DFT results

Ti at the (11-24)[1-100] symmetric tilt grain boundary in hcp Ru, 1.55 solute atoms per nm² | DFT-r2SCAN (remark: this method missed its lab check) | solute segregation energy from its most stable site in bulk Ru to the most favourable segregation site (negative for exothermic segregation) -0.37 eV